Simulation summary

DFT (PBEsol) predicts that cadmium metastannate (space group R-3) (in the MgSnO3 lattice) has a VRH shear modulus G of 47.80 GPa, a Young's modulus E in the Hill approximation of 134.1 GPa, a single-crystal elastic constant C11 of 396.9 GPa, a single-crystal elastic constant C12 of 281.0 GPa and a single-crystal elastic constant C13 of 191.0 GPa.
r2SCAN meta-GGA predicts that the Zr-Ag-Mg-Sn compound Zr2Ag2Mg3Sn (space group Fmmm) has a density ρ of 6.001 g/cm³, an avg. NN distance r_NN of 2.974 angstrom, a lattice parameter along the a axis of 8.244 angstrom, a lattice constant b of 8.576 angstrom, a length of lattice vector c of 9.234 angstrom and an average distance from the Mg site to its 12 nearest neighbors of 3.073 angstrom.
HISS gives the americium chloride AmCl2 (space group P21/c) a calculated VBM–CBM gap of 3.13 eV.
DFT-LDA gives Cs2NaCoC6N6 (space group Fm-3m) a directional harmonic mean hole mass ⟨1/m_h*⟩⁻¹ of 5.023 m_e.
r2SCAN meta-GGA gives the calcium manganese oxide CaMnO2 (space group P4/mmm) (ferromagnetic alignment) a magnetization M of 0.90 Bohr magnetons per atom.
HSE06+D3 gives CIN (space group Pmmn) a calculated minimum direct energy gap of 5.443 eV.
DFT-LDA predicts that C2N2S2Se (space group Pnma) (at 0.5 GPa) has a directional harmonic mean hole mass ⟨1/m_h*⟩⁻¹ of 2.156 m_e.
rVV10 predicts that C6H4BrNO2 (space group P1) (at 2 GPa) (remark: doubtful) has a directional harmonic mean hole mass ⟨1/m_h*⟩⁻¹ of 2.256 m_e.
r2SCAN meta-GGA gives V2CrMo (space group P4/mmm) a near-Fermi-level density of states (DOS, window half-width ≈ 0.2 eV) of 0.868 states/eV per atom and a Fermi-surface average of v_F of 5.009 10⁵ m/s.
As measured, HgS (P3121) has a band gap of 2.1 eV (red form). BLYP predicts that wurtzite mercury(II) sulfide (space group P63mc) has a calculated VBM–CBM gap of 0.00 eV.
r2SCAN meta-GGA predicts that Cd2ZnSSe2 (space group Cmc21) (-2.4% axial strain in the [100] direction) has an average volume per atom of 25.2 Å3/atom.
HSE06 hybrid DFT gives the potassium gold arsenide K5AuAs2 (space group R-3m) a single-crystal elastic constant C33 of 50.28 GPa, a single-crystal elastic constant C44 of 4.27 GPa, a polycrystalline Poisson's ratio ν (Hill average) of 0.317, a longitudinal acoustic velocity (polycrystalline average) of 2.989 km/s, a v_t (polycrystal) of 1.547 km/s and a Debye temperature (elastic) of 161.8 K.
DFT (PBEsol) gives the barium gold germanide BaAu2Ge (space group P63/mmc) (in the BaNi2Ge lattice) a near-Fermi-level density of states (DOS, window half-width ≈ 0.2 eV) of 0.411 states/eV per atom.
sX-LDA gives the rubidium lanthanum bismuth sulfide Rb2LaBiS4 (space group P2/m) (at 1 GPa) a calculated minimum direct energy gap of 2.543 eV.
DFT (PBEsol) gives the Fe-Pt-Pd-Ni compound Fe5PtPdNi (space group Amm2) (ε_biax = +1% in the (001) plane) an average volume per atom of 12.3 Å3/atom.
MACE-MPA-0 (machine-learned potential) gives dimanganese phosphide (space group I4/mcm) a single-crystal elastic constant C44 of 52.33 GPa, a polycrystalline Poisson's ratio ν (Hill average) of 0.314, a longitudinal acoustic velocity (polycrystalline average) of 6.049 km/s, a v_t (polycrystal) of 3.147 km/s and a Debye temperature (elastic) of 472.5 K.
MACE-MPA-0 (machine-learned potential) predicts that the yttrium scandium sulfide YSc2S3 (space group P-3m1) has a single-crystal elastic constant C44 of 80.02 GPa, a polycrystalline Poisson's ratio ν (Hill average) of 0.260, a longitudinal acoustic velocity (polycrystalline average) of 6.389 km/s, a v_t (polycrystal) of 3.638 km/s and a Debye temperature (elastic) of 452.4 K.
LAK predicts that the Co-Pd compound Co5Pd (space group P-3m1) has a near-Fermi-level density of states (DOS, window half-width ≈ 0.2 eV) of 0.702 states/eV per atom, a DOS spin polarization near E_F of -64.82 % and a maximum spin magnetic moment on a single atom of 2.045 μ_B.
DFT-LDA gives MgAl3 (space group I4/mmm) (on the lattice of VAl3) a near-Fermi-level density of states (DOS, window half-width ≈ 0.2 eV) of 0.338 states/eV per atom and a Fermi-surface average of v_F of 12.78 10⁵ m/s.
r2SCAN meta-GGA predicts that Ga4P3As (space group R3m) has an ε(0) of 11.8.
r2SCAN meta-GGA predicts that the strontium gallium arsenide SrGa2As2 (space group R-3m) has a ΔH_f of -0.78 eV atom⁻¹.
GW (G₀W₀@HSE06) predicts that Hf2ZrGeO8 (space group C2/m) has a calculated VBM–CBM gap of 4.66 eV.
HSE06 hybrid DFT predicts that Cd3ZnSSe3 (space group P3m1) (-0.75% axial strain in the [1-100] direction) has a calculated VBM–CBM gap of 1.54 eV.
r2SCAN meta-GGA predicts that K4InBrCl4 (space group Cm) (ε_biax = +2.4% in the (001) plane) has a calculated VBM–CBM gap of 3.58 eV.